## ZnAu₂PtSc₄ (112̄0) [R3̄m, rhombohedral], 7.0 Å film
r2SCAN+SOC results
remark: doubtful: it includes the strain energy of another functional's geometry
surface energy: 1.30 J/m2

## AgPt₂Te₃ (0001) [P3̄m1, trigonal], 10.3 Å film
PBEsol results
density of states within about 0.2 eV of the Fermi level: 0.297 states/eV per atom

## Cu2GeTe3 [Cc], neutral Te vacancy (site 3 of 3), 36-atom cell
r2SCAN results
density of states within about 0.4 eV of the Fermi level: 0.184 states/eV per atom

## InZnCu₁₄ [P4/mmm, tetragonal], neutral hydrogen interstitial, 32-atom cell, from the pure elements
HSE06 results
remark: doubtful: it includes the strain energy of another functional's geometry
formation energy: 0.35 eV